{"formula": "AlAs", "sg": "F-43m", "case": "perfect screw dislocation, Burgers vector 1/2⟨110⟩, line along ⟨110⟩, core structure: shuffle set, in the middle of a six-membered ring, dipole array with cores 20 Å apart", "xc": "r2SCAN", "remark": "not checked against measurements", "θ_min (dislocation core) [deg]": 90, "maximum bond angle at the dislocation core [deg]": 131, "minimum relative change in atomic Voronoi volume at the dislocation core, relative to bulk [%]": -2.4, "upper limit of the per-atom Voronoi volume change with respect to the perfect crystal, core region [%]": 1.1}